Computed values

Calculations on a beryllium-for-aluminum substitution (Be$_{Al}$) in aluminum nitride (charge 0, spin 1/2, about C3v symmetry) with DD-PBE0 on HSE06 geometries yield a combined contribution of all aluminum atoms to the net spin magnetisation of 0.01 electrons, a combined contribution of all beryllium atoms to the net spin magnetisation of 0.01 electrons and a combined contribution of all nitrogen atoms to the net spin magnetisation of 0.99 electrons. Calculations on a fluorine-for-oxygen substitution complexed with a hafnium-for-aluminum substitution (F$_{O}$–Hf$_{Al}$) in corundum (alumina) (charge +1, spin 1/2, about C1 symmetry) with r²SCAN on HSE06 geometries yield a combined contribution of all aluminum atoms to the net spin magnetisation of 0.15 electrons, a combined contribution of all fluorine atoms to the net spin magnetisation of 0.10 electrons, a combined contribution of all hafnium atoms to the net spin magnetisation of 0.52 electrons and a combined contribution of all oxygen atoms to the net spin magnetisation of 0.22 electrons.